First-principles data

Crystal & Space group & Case & Theory & Result \\
\hline
Pt$_2$AgZn & Pmm2, #25 & - & DFT-r2SCAN & density of states within about 0.2 eV of the Fermi level 0.351 states/eV per atom; mean Fermi velocity 7.296 10⁵ m/s; Drude plasma energy (mean over directions) 6.018 eV; resistivity times mean free path, ρλ (mean over directions) 11.24 10⁻¹⁶ Ω m² \\
MgHg5Se4Te2 & P31m & - & PET-OMat-S+D3(BJ) (machine-learned potential) & formation energy -0.29 eV per atom \\
Zr$_3$S$_2$Se$_4$ & R3, #146 & external pressure of 1 GPa & rVV10 & lowest optical phonon at the zone centre (negative if imaginary) 62.43 cm⁻¹ \\
MgPt$_2$In & I4/mmm, #139 & (001) in-plane biaxial strain of +3% & DFT-r2SCAN & strain normal to the (001) plane -4.183 % \\